Compound & Symmetry & Case & Functional & Remark & Result & experimental value \\
\hline
CsK7Si8 & Pa-3 & - & the study of doping limits (r2SCAN+rVV10, against HSE06's band edges) & - & p-type doping limit above the valence-band top 1.07 eV; n-type doping limit below the conduction-band bottom 0.66 eV; lower doping limit 0.66 eV & - \\
Zr$_5$Ge$_3$O & P6$_3$/mcm, No. 193 & - & DFT (PBEsol) & - & magnetic moment 0.0 μB/atom & - \\
Ba-Ca-Zn compound Ba$_2$CaZn$_2$ & I4/mmm, No. 139 & - & r2SCAN meta-GGA & the magnetic order is undecided & magnetic moment 0.0 μB/atom & - \\
TiV$_2$O$_7$ (titanium vanadium oxide) & Pa$\bar{3}$, No. 205 & - & HSE06 hybrid DFT & - & computed least direct gap 3.45 eV & - \\
Mg$_3$SiO$_4$F$_2$ & P$\bar{1}$, No. 2 & - & HSE06 hybrid DFT & - & computed least direct gap 6.99 eV; density 3.32 g/cm³ & Mg3SiO4F2 (norbergite, Pnma): density = 3.194 g/cm³ (298 K, X-ray diffraction) \\
W$_{10}$Ge$_{10}$Si$_9$ & P$\bar{4}$, No. 81 & - & r2SCAN meta-GGA & - & shear modulus 130 GPa; Young's modulus 318 GPa & - \\
TaFeP (tantalum iron phosphide) & Pnma, No. 62 & (013) face, treated as non-magnetic & r2SCAN+rVV10 & - & surface energy 2.9 J/m2 & - \\
V$_2$B$_5$ (vanadium boride) & R$\bar{3}$m, No. 166 & treated as non-magnetic & r2SCAN meta-GGA & - & formation energy -0.6 eV/atom & - \\
GeWO$_4$ & C2/m, No. 12 & - & r2SCAN+rVV10 & - & formation energy -2.0 eV/atom & - \\
Lu$_8$Si$_4$O$_{19}$(O$_2$) & P1, No. 1 & - & PBE0 & - & formation energy -3.3 eV/atom & - \\
TlCu(SO$_4$)(OH) & P2$_1$/m, No. 11 & - & r2SCAN+U+rVV10 & - & shear modulus 15 GPa; Young's modulus 40 GPa & - \\
TaWGe (tantalum tungsten germanide) & P$\bar{6}$2m, No. 189 & - & r2SCAN meta-GGA & - & formation energy -0.2 eV/atom & - \\
K2Sc6S9 & P-31m & (2-1-12) surface & r2SCAN meta-GGA & - & surface energy 0.5 J/m2 & - \\
Ta$_3$InC$_2$S$_2$ & R$\bar{3}$m, No. 166 & - & r2SCAN, with faces that a learned potential relaxed and DFT didn't & - & formation energy of a 5 nm particle, from slabs that a learned potential relaxed and DFT didn't -0.670 eV per atom & - \\
Pb3Ge2Se6 & R-3c & (10-14) surface & r2SCAN meta-GGA & - & surface energy 0.2 J/m2 & - \\
Rb$_3$GdSc$_2$O$_6$ (rubidium gadolinium scandium oxide) & I$\bar{4}$2d, No. 122 & - & HSE06 hybrid DFT & - & computed band gap 4.7 eV & - \\
Sr$_2$HoOsO$_6$ (strontium holmium osmium oxide) & I4/m, No. 87 & - & r2SCAN meta-GGA & 4f moments left out & magnetic moment 0.0 μB/atom & - \\
Hf$_6$O$_{11}$F$_2$ & P$\bar{1}$, No. 2 & - & r2SCAN meta-GGA & - & volume 11 Å³/atom & - \\
Li-Ni-Ga compound Li$_2$Ni$_2$Ga$_3$ & R$\bar{3}$m, No. 166 & - & r2SCAN meta-GGA & - & formation energy -0.3 eV/atom & - \\
Y$_2$ZnSe$_4$ (yttrium zinc selenide) & Cmcm, No. 63 & - & r2SCAN+rVV10 & - & binding energy of a hydrogen-like donor 85.1 meV; orbital radius of a hydrogen-like donor 6.5 Å; static permittivity that screens a point charge 13.0 & - \\
HfTi$_2$C$_2$As & P6$_3$/mmc, No. 194 & - & r2SCAN meta-GGA & - & density 7.92 g/cm³; energy above competing phases -5 meV/atom; cohesive energy 6.69 eV/atom; states at Fermi level 0.41 per eV per atom & - \\
Pt4GaAlGe2 & Pm & - & r2SCAN meta-GGA & - & density 13.23 g/cm³; energy above competing phases 9 meV/atom; cohesive energy 5.31 eV/atom; states at Fermi level 0.21 per eV per atom & - \\
Mo$_4$CrGe$_3$ (molybdenum chromium germanide) & I4/mcm, No. 140 & (101) face & r2SCAN meta-GGA & - & surface energy 1.8 J/m2 & - \\
Mg$_3$MoO$_6$ (magnesium molybdenum oxide) & R3, No. 146 & ion: Cu, by: interstitial, directions: 1 & r2SCAN (on a learned potential's structures, which DFT didn't relax again where its forces were small, with any size correction from that potential's own relaxations) & - & migration barrier for interstitial Cu along the easiest path 0.51 eV & - \\